Simulation summary

PBE+D3(BJ) gives a nanosheet of MoSeTe (two monolayers in the same orientation, tellurium above molybdenum) (remark: doubtful) an electron affinity (EA) of 4.75 eV.

PBE+D3(BJ) gives a nanosheet of CdI₂ an electron affinity (EA) of 3.83 eV.

GGA-PBE predicts that a nanosheet of SSeW (parallel-stacked bilayer with S in the hollow position) (remark: doubtful) has an electron affinity (EA) of 3.18 eV.

PBE+D3 gives a nanosheet of AsSbSe₂Te (double layer, interlayer rotation 180°, Se at the Te top site) (remark: doubtful) an electron affinity (EA) of 4.54 eV.

HSE06@PBE gives a nanosheet of CdCl₂ (bilayer, parallel stacking, Cl over Cl) an electron affinity (EA) of 3.76 eV.

HSE gives a nanosheet of GaSe an electron affinity (EA) of 3.30 eV.

PBE+D3(BJ) gives a nanosheet of PtSSe (double layer, interlayer rotation 180°, Se at the Pt top site) (remark: doubtful) an electron affinity (EA) of 5.36 eV.

r²SCAN+rVV10 gives a nanosheet of BN an electron affinity (EA) of 0.86 eV.

HSE gives a nanosheet of SeTeW (double layer, interlayer rotation 180°, Te at the W top site) (remark: doubtful) an electron affinity (EA) of 4.44 eV.

DFT-LDA gives a nanosheet of MoTe₂ (bilayer, 180° twist, Te on top of Te) an electron affinity (EA) of 4.03 eV.

GGA-PBE predicts that a nanosheet of O₂Pt (bilayer, 180° twist, O on top of O) has an electron affinity (EA) of 5.37 eV.

SCAN predicts that a nanosheet of PtSe₂ (180°-twisted bilayer with Se directly above non-interfacial Se) (remark: doubtful) has an electron affinity (EA) of 4.44 eV.